DFT results

[optB88-vdW on rev-vdW-DF2 geometries] ZrO₂(1̄11) (monoclinic, clean surface), ordered monolayer of the thiol C11H25NS (R-SH → RS* + H*, R = 11-aminoundecyl, H* on a surface anion), coverage 4.51 molecules nm⁻², 2 per surface cell (remark: not checked against measurements; protons moved, so the layer isn't quite the equation's product): reaction energy per molecule relative to the uncoated surface and gas-phase molecules (negative = favorable) = -2.52 eV